hydroxylated α-cristobalite SiO₂(101) (single silanols, 4.9 OH/nm²), C atom (in C7H9Ru; bonded to H, 2 C and Ru; one of 4 alike) of the adsorbed product of the step O-H* + Ru(EtCp)(dmpd) → O-Ru(EtCp)* + Hdmpd (dmpd = 2,4-dimethylpentadienyl), at a coverage of 0.61/nm² / PBEsol ΔSCF on r2SCAN+rVV10 geometries (remark: not checked against measurements; the product may have lower forms) / core-level C 1s binding-energy shift (relative to C bonded to H, 2 C and Ru in gaseous Ru(EtCp)(dmpd), 1.42, 1.43 and 2.20 Å from its heavy neighbours) 0.48 eV